Simulation summary

amorphous Ga2O3, O atom (bonded to 3 Ga at 1.82 to 2.28 Å), defect-free, quenched sample 3 / HSE06 on r²SCAN geometries (remark: such values missed their lab check; a learned potential made the glass) / quadrupole coupling C_Q of ¹⁷O 5.11 MHz
amorphous InGaZnO4, O atom (bonded to 2 In and 1 Ga at 1.85 to 2.19 Å) (the higher in coupling of 2 such), undefected host, quenched structure no. 1 / r²SCAN with semicore states (remark: such values missed their lab check; a learned potential made the glass) / quadrupole coupling C_Q of ¹⁷O 5.11 MHz
amorphous In2O3, O atom (bonded to 3 In; 3.56 Å from the defect) at an O vacancy (charge +2; the missing O was bonded to 3 In; nearest metals In at 2.2 Å, In at 2.6 Å, In at 2.7 Å, In at 3.4 Å and In at 3.7 Å) / r²SCAN (remark: such values missed their lab check; a learned potential made the glass; includes a lasting rearrangement of the glass) / quadrupole coupling C_Q of ¹⁷O 4.85 MHz / field-gradient asymmetry η 0.68
amorphous oxide with a metal composition of In:Ga:Zn = 1:4:1, O atom (bonded to 1 In and 2 Ga; 2.53 Å from the defect) at interstitial H (charge +1; as a hydroxyl; nearest metals Ga at 2.5 Å, Ga at 2.5 Å, Ga at 2.7 Å, Ga at 2.7 Å and Ga at 2.8 Å) / LAK on r²SCAN geometries (remark: such values missed their lab check; a learned potential made the glass) / quadrupole coupling C_Q of ¹⁷O 5.16 MHz
amorphous In-Ga-Zn oxide (In:Ga:Zn = 1:1:2), O atom (bonded to 1 In, 1 Ga and 1 Zn at 1.88 to 2.13 Å), defect-free, quenched sample 1 / LAK on r²SCAN geometries (remark: such values missed their lab check; a learned potential made the glass; the sign means little, as η is near 1) / quadrupole coupling C_Q of ¹⁷O -2.42 MHz
amorphous oxide with a metal composition of In:Ga:Zn = 4:2:3, O atom (bonded to 1 In, 1 Ga and 1 Zn; 3.68 Å from the defect) at an O vacancy (charge +2; the missing O was bonded to 2 In and 2 Zn; nearest metals Zn at 2.3 Å, In at 2.5 Å, Zn at 2.6 Å, In at 3.1 Å and In at 3.3 Å) / LAK on r²SCAN geometries (remark: such values missed their lab check; a learned potential made the glass) / quadrupole coupling C_Q of ¹⁷O 4.53 MHz
amorphous oxide with a metal composition of In:Ga:Zn = 1:3:2, O atom (of a hydroxyl; neighbours Ga at 1.89 Å (which has 4 O), Zn at 2.19 Å (5 O); H at 0.966 Å; 0.97 Å from the defect) at interstitial H (charge -1; as a hydroxyl; nearest metals Ga at 2.4 Å, Zn at 2.7 Å, Ga at 2.9 Å, In at 3.1 Å and In at 3.2 Å) / r²SCAN (remark: such values missed their lab check; a learned potential made the glass; metals trap two of the electrons, and in HSE06 such forms are almost never as stable as charge +1; includes a lasting rearrangement of the glass) / quadrupole coupling C_Q of ¹⁷O -6.97 MHz / field-gradient asymmetry η 0.69
amorphous oxide with a metal composition of In:Ga:Zn = 3:2:1, O atom (bonded to 1 In, 1 Ga and 1 Zn; 3.04 Å from the defect) at interstitial H (charge -1; as a hydroxyl; nearest metals Zn at 2.5 Å, Ga at 2.5 Å, In at 2.7 Å, In at 2.8 Å and Ga at 3.0 Å) / HSE06 on r²SCAN geometries (remark: such values missed their lab check; a learned potential made the glass; metals trap two of the electrons, and in HSE06 such forms are almost never as stable as charge +1; the sign means little, as η is near 1) / quadrupole coupling C_Q of ¹⁷O -3.14 MHz
a-GaZnO (Ga:Zn = 1:1), O atom (bonded to 1 Ga and 2 Zn; 2.60 Å from the defect) at an O vacancy holding one H (charge -1; as H on metal; the missing O was bonded to 2 Ga and 2 Zn; nearest metals Ga at 1.5 Å, Ga at 1.6 Å, Zn at 1.9 Å, Zn at 2.4 Å and Zn at 2.9 Å) / r²SCAN (remark: such values missed their lab check; a learned potential made the glass; metals trap two of the electrons, and in HSE06 such forms are almost never as stable as charge +1) / quadrupole coupling C_Q of ¹⁷O 5.11 MHz / field-gradient asymmetry η 0.54
amorphous oxide with a metal composition of In:Ga:Zn = 1:1:4, O atom (bonded to 4 Zn; to 3 Zn without the defect; 3.77 Å from the defect) at interstitial H (charge +1; as a hydroxyl; nearest metals Zn at 2.3 Å, Zn at 2.4 Å, Zn at 2.4 Å, Zn at 2.6 Å and Zn at 2.7 Å) / HSE06 on r²SCAN geometries (remark: such values missed their lab check; a learned potential made the glass; includes a lasting rearrangement of the glass) / quadrupole coupling C_Q of ¹⁷O 3.47 MHz
a-GaZnO (Ga:Zn = 1:2), O atom (bonded to 1 Ga and 2 Zn; 2.98 Å from the defect) at an O vacancy holding two H (charge +2; as one H on metal and a hydroxyl; the missing O was bonded to 2 Ga and 1 Zn; nearest metals Ga at 1.8 Å, Ga at 1.9 Å, Zn at 2.3 Å, Zn at 2.7 Å and Zn at 3.6 Å) / LAK on r²SCAN geometries (remark: such values missed their lab check; a learned potential made the glass) / quadrupole coupling C_Q of ¹⁷O 4.06 MHz
a-InGaO (In:Ga = 2:1), O atom (bonded to 1 In and 2 Ga at 1.84 to 2.07 Å), undefected host, quenched structure no. 1 / HSE06 on r²SCAN geometries (remark: such values missed their lab check; a learned potential made the glass) / quadrupole coupling C_Q of ¹⁷O 5.51 MHz
amorphous In-Ga-Zn oxide (In:Ga:Zn = 5:1:3), O atom (bonded to 3 In; 3.06 Å from the defect) at interstitial H (charge -1; as H on metal; nearest metals Zn at 1.7 Å, In at 1.9 Å, In at 2.9 Å, Zn at 3.1 Å and In at 3.5 Å) / HSE06 on r²SCAN geometries (remark: such values missed their lab check; a learned potential made the glass; usually not the lowest form at this charge; includes a lasting rearrangement of the glass) / quadrupole coupling C_Q of ¹⁷O 6.44 MHz
amorphous In-Ga oxide (In:Ga = 1:1), O atom (bonded to 3 In and 1 Ga; 3.35 Å from the defect) at interstitial H (charge +1; as a hydroxyl; nearest metals Ga at 2.4 Å, In at 2.7 Å, Ga at 3.0 Å, Ga at 3.0 Å and In at 3.1 Å) / r²SCAN (remark: such values missed their lab check; a learned potential made the glass) / quadrupole coupling C_Q of ¹⁷O -2.73 MHz / field-gradient asymmetry η 0.87
amorphous In-Ga-Zn oxide (In:Ga:Zn = 2:2:1), O atom (bonded to 3 In at 2.07 to 2.11 Å), defect-free, quenched sample 6 / r²SCAN (remark: such values missed their lab check; a learned potential made the glass) / quadrupole coupling C_Q of ¹⁷O 5.18 MHz / field-gradient asymmetry η 0.60
a-InZnO (In:Zn = 1:1), O atom (bonded to 2 In and 2 Zn; 2.94 Å from the defect) at an O vacancy (charge 0; the missing O was bonded to 3 In; nearest metals In at 1.8 Å, In at 1.9 Å, In at 2.7 Å, Zn at 3.0 Å and Zn at 3.3 Å) / HSE06 on r²SCAN geometries (remark: such values missed their lab check; a learned potential made the glass) / quadrupole coupling C_Q of ¹⁷O 3.49 MHz
amorphous oxide with a metal composition of In:Ga:Zn = 2:1:1, O atom (neighbours Zn at 1.89 Å (which has 3 O), Zn at 2.00 Å (4 O), In at 2.11 Å (5 O), In at 2.26 Å (6 O); 2.7 Å from the defect) at an O vacancy holding one H (charge +1; as H on metal; the missing O was bonded to 2 In and 2 Zn; nearest metals Zn at 2.0 Å, In at 2.2 Å, In at 2.2 Å, Zn at 2.5 Å and Zn at 3.5 Å) / r²SCAN (remark: such values missed their lab check; a learned potential made the glass) / quadrupole coupling C_Q of ¹⁷O 2.09 MHz / field-gradient asymmetry η 0.54
amorphous In-Ga-Zn oxide (In:Ga:Zn = 10:1:1), O atom (bonded to 3 In; to 4 In without the defect; 2.26 Å from the defect) at an O vacancy (charge +2; the missing O was bonded to 4 In; nearest metals In at 2.2 Å, In at 2.5 Å, In at 2.6 Å, In at 2.6 Å and In at 3.7 Å) / LAK on r²SCAN geometries (remark: such values missed their lab check; a learned potential made the glass) / quadrupole coupling C_Q of ¹⁷O 5.12 MHz
a-InZnO (In:Zn = 1:2), O atom (bonded to 2 In and 2 Zn; 3.00 Å from the defect) at an O vacancy (charge +2; the missing O was bonded to 3 In and 1 Zn; nearest metals In at 2.3 Å, Zn at 2.5 Å, In at 2.7 Å, In at 3.2 Å and In at 3.3 Å) / r²SCAN (remark: such values missed their lab check; a learned potential made the glass) / quadrupole coupling C_Q of ¹⁷O 2.78 MHz / field-gradient asymmetry η 0.80
amorphous oxide with a metal composition of In:Ga:Zn = 3:1:2, O atom (bonded to 1 In and 2 Zn; 3.07 Å from the defect) at an O vacancy holding one H (charge +1; as H on metal; the missing O was bonded to 1 In, 1 Ga and 2 Zn; nearest metals Zn at 2.0 Å, Zn at 2.0 Å, In at 2.5 Å, Ga at 2.9 Å and Ga at 3.2 Å) / LAK on r²SCAN geometries (remark: such values missed their lab check; a learned potential made the glass; the sign means little, as η is near 1) / quadrupole coupling C_Q of ¹⁷O 4.10 MHz
a-InZnO (In:Zn = 1:3), O atom (bonded to 2 In and 2 Zn at 1.92 to 2.18 Å) (the lower in coupling of 2 such), undefected host, quenched structure no. 1 / r²SCAN (remark: such values missed their lab check; a learned potential made the glass; the sign means little, as η is near 1) / quadrupole coupling C_Q of ¹⁷O 0.96 MHz / field-gradient asymmetry η 0.91
a-InZnO (In:Zn = 2:1), O atom (bonded to 3 In; 2.58 Å from the defect) at an O vacancy holding one H (charge -1; as H on metal; the missing O was bonded to 3 In; nearest metals In at 1.5 Å, In at 2.1 Å, In at 2.4 Å, Zn at 2.4 Å and In at 3.6 Å) / r²SCAN (remark: such values missed their lab check; a learned potential made the glass; it may ionize in a larger cell; metals trap two of the electrons, and in HSE06 such forms are almost never as stable as charge +1; includes a lasting rearrangement of the glass) / quadrupole coupling C_Q of ¹⁷O 4.63 MHz / field-gradient asymmetry η 0.20
amorphous oxide with a metal composition of In:Ga:Zn = 2:3:1, O atom (bonded to 2 In and 2 Zn; 3.80 Å from the defect) at an O vacancy (charge +2; the missing O was bonded to 2 In, 1 Ga and 1 Zn; nearest metals Ga at 1.7 Å, Zn at 2.1 Å, In at 2.4 Å, In at 2.5 Å and In at 3.5 Å) / r²SCAN (remark: such values missed their lab check; a learned potential made the glass; includes a lasting rearrangement of the glass) / quadrupole coupling C_Q of ¹⁷O -1.80 MHz / field-gradient asymmetry η 0.41
a-InGaO (In:Ga = 3:1), O atom (bonded to 1 In and 2 Ga; 2.72 Å from the defect) at interstitial H (charge -1; as H on metal; nearest metals Ga at 1.5 Å, Ga at 3.0 Å, In at 3.0 Å, Ga at 3.1 Å and Ga at 3.2 Å) / LAK on r²SCAN geometries (remark: such values missed their lab check; a learned potential made the glass; usually not the lowest form at this charge) / quadrupole coupling C_Q of ¹⁷O 4.07 MHz